Simulation summary

Compound  Case  Method  Rise of the O (at 6.11 fs) [Å]  Rise of the O (at 11.99 fs) [Å]  Rise of the O (at 18.6 fs) [Å]  Rise of the O (at 28.5 fs) [Å]  Rise of the O (at 39.74 fs) [Å]  Rise of the O (at 53.99 fs) [Å]
reconstructed β-Ga2O3(010) surface, free of adsorbates  recoil ejection of O from the surface, single trajectory, 9.37 eV given to the O on top of the slab (2 O-Ga bonds to the surface), directed 25° off the outward normal along a random unobstructed azimuth, 1.37 nm² lateral cell, 0 K  r2SCAN molecular dynamics  0.57  1.05  1.50  2.06  2.54  3.01